First-principles data

PET-OMat-S (machine-learned potential) run on rhombohedral TaCu3Se3Te [R3m, #160] finished: bulk modulus = 33 GPa